First-principles data

Formula & System & Method & Remark & Result \\
\hline
Si at the Σ5 (210)[001] symmetric tilt grain boundary in bcc Mo & substituting on the most open Mo site, one solute atom per 0.89 nm² & r2SCAN & this method missed its lab check & segregation energy from a substitutional site in bulk Mo (negative if bound) 0.26 eV \\
Mn at the coincidence interface of Mo(001) with TiN(001) & one solute atom per 0.79 nm², matched at 8:9 surface cells, rotated by 45°, TiN strained by -0.7% and -0.7% & RPBE & not checked against measurements; an idealized interface, with no sites tried inside the TiN & segregation energy from a substitutional site in bulk Mo (negative if bound) (most stable site) -1.26 eV \\